First-principles data

* Ba2SrTi3O9 in Cmmm, +1% biaxial strain in the (001) plane: DFT (PBEsol) energy relative to the unstrained cell 2.555 meV/atom, mean in-plane stress, positive in tension 3.454 GPa
* Zr3TiO8 in Amm2, -1.5% uniaxial strain along [100], other dimensions held: rigid-ion Morse (force field) (remark: doubtful) energy relative to the unstrained cell 3.572 meV/atom, uniaxial stress, positive in tension -7.210 GPa
* Ag3Cu3Sn2 in Pm, +1% uniaxial strain along [001]: DFT (PBE) (remark: doubtful) energy relative to the unstrained cell 0.336 meV/atom
* WMo2ReS8, sheet, -1.2% biaxial strain in its plane: PET-OMAD-S (machine-learned potential) energy relative to the unstrained cell 3.880 meV/atom, mean in-plane stress, positive in tension -1.901 N/m
* Sb2Se2Te, sheet, +0.75% biaxial strain in its plane: MACE-MPA-0 (machine-learned potential) energy relative to the unstrained cell 0.700 meV/atom, mean in-plane stress, positive in tension 0.486 N/m
* C in R-3m, +1% uniaxial strain along [11-20]: GFN1-xTB (tight binding) energy relative to the unstrained cell 2.814 meV/atom, uniaxial stress, positive in tension 10.42 GPa
* Si3Ge2Sn in P3m1, +0.75% uniaxial strain along [1-100]: GFN1-xTB (tight binding) energy relative to the unstrained cell 0.287 meV/atom, uniaxial stress, positive in tension 0.570 GPa
* ordered W0.25Mo0.75O3 in Pm, +1.8% shear strain between [100] and [001]: rev-vdW-DF2 energy relative to the unstrained cell 0.506 meV/atom, shear stress 0.686 GPa
* ordered Zr0.125Ti0.875N in P2/m, +2.4% uniaxial strain along [001]: MACE-MPA-0 (machine-learned potential) energy relative to the unstrained cell 5.553 meV/atom, uniaxial stress, positive in tension 7.488 GPa
* Ag3Cu4Al3 in P3m1, +4.5% biaxial strain in the (0001) plane: PET-MAD-S 1.6 (machine-learned potential) energy relative to the unstrained cell 26.83 meV/atom, mean in-plane stress, positive in tension 5.654 GPa
* NbBr4 in C2/m, +4.5% biaxial strain in the (100) plane: r2SCAN+D3(BJ) energy relative to the unstrained cell 14.33 meV/atom, mean in-plane stress, positive in tension 1.697 GPa
* VWN2 in Imm2, -2% uniaxial strain along [100]: PET-MAD-S 1.6 (machine-learned potential) energy relative to the unstrained cell 5.548 meV/atom, uniaxial stress, positive in tension -9.644 GPa
* Pb6SeTe5 in P-3m1, +2% uniaxial strain along [11-20]: SevenNet-l3i5 (machine-learned potential) energy relative to the unstrained cell 1.712 meV/atom, uniaxial stress, positive in tension 0.798 GPa
* PtPdNi2Ge4 in Pm, +2.25% biaxial strain in the (001) plane: MACE-MPA-0 (machine-learned potential) energy relative to the unstrained cell 7.700 meV/atom, mean in-plane stress, positive in tension 3.481 GPa
* quartz (SiO2) in P3221, -3% biaxial strain in the (0001) plane: revPBE energy relative to the unstrained cell 5.669 meV/atom, mean in-plane stress, positive in tension -2.418 GPa
* ordered W0.875Mo0.125 in P-4m2, +1.5% uniaxial strain along [110]: PET-OMat-S (machine-learned potential) energy relative to the unstrained cell 3.295 meV/atom, uniaxial stress, positive in tension 4.236 GPa
* monoclinic Ga2O3, +2% biaxial strain in the (100) plane, other dimensions held: PET-OMAD-S (machine-learned potential) energy relative to the unstrained cell 9.726 meV/atom, mean in-plane stress, positive in tension 7.016 GPa
* HfNbCN in P4/mmm, +1.5% biaxial strain in the (001) plane, other dimensions held: SevenNet-0 (machine-learned potential) energy relative to the unstrained cell 11.52 meV/atom, mean in-plane stress, positive in tension 10.18 GPa
* ordered Si0.5Ge0.5 in R-3m, +1% biaxial strain in the (0001) plane: DFT (PBE) energy relative to the unstrained cell 2.458 meV/atom, mean in-plane stress, positive in tension 1.753 GPa
* Pt2HgTe3 in P-3m1, -2% biaxial strain in the (0001) plane: MACE-MPA-0 (machine-learned potential) energy relative to the unstrained cell 6.200 meV/atom, mean in-plane stress, positive in tension -1.837 GPa
* LiBiCl6 in R-3, +2% uniaxial strain along [0001], other dimensions held: DFT (PBEsol) energy relative to the unstrained cell 0.299 meV/atom, uniaxial stress, positive in tension 0.687 GPa
* W2MoGeSi5 in Fmm2, +0.8% biaxial strain in the (001) plane: PET-OMAD-S (machine-learned potential) energy relative to the unstrained cell 2.267 meV/atom, mean in-plane stress, positive in tension 3.407 GPa
* CdMnSeTe in Cm, +1.5% uniaxial strain along [100]: SevenNet-l3i5 (machine-learned potential) energy relative to the unstrained cell 0.701 meV/atom, uniaxial stress, positive in tension 0.491 GPa
* CuNi3Zn4 in I4/mmm, -0.8% biaxial strain in the (001) plane: PET-OMat-S (machine-learned potential) energy relative to the unstrained cell 0.471 meV/atom, mean in-plane stress, positive in tension -0.798 GPa
* Cu2CdSnO4 in C2/m, -3.6% biaxial strain in the (100) plane, other dimensions held: SevenNet-0+D3(BJ) (machine-learned potential) energy relative to the unstrained cell 26.41 meV/atom, mean in-plane stress, positive in tension -9.027 GPa
* ordered Ba0.5Sr0.5TiO3 in Pmm2, +1.6% uniaxial strain along [001]: PET-MAD-S 1.6 (machine-learned potential) energy relative to the unstrained cell 1.739 meV/atom, uniaxial stress, positive in tension 2.716 GPa
* ScTaO4 in P21/c, -1.2% biaxial strain in the (001) plane: PET-OMat-S (machine-learned potential) energy relative to the unstrained cell 3.241 meV/atom, mean in-plane stress, positive in tension -3.572 GPa
* Ga6Al2P7As in P3m1, +1.5% biaxial strain in the (0001) plane: PET-OMat-S (machine-learned potential) energy relative to the unstrained cell 5.269 meV/atom, mean in-plane stress, positive in tension 2.547 GPa
* ordered Hg0.2Zn0.8Se0.8Te0.2 in Imm2, +2.4% biaxial strain in the (001) plane, other dimensions held: PET-OMAD-S (machine-learned potential) energy relative to the unstrained cell 10.37 meV/atom, mean in-plane stress, positive in tension 2.653 GPa
* AlBN2 in P3m1, -3% biaxial strain in the (0001) plane, other dimensions held: PET-OMAD-S (machine-learned potential) energy relative to the unstrained cell 30.44 meV/atom, mean in-plane stress, positive in tension -21.21 GPa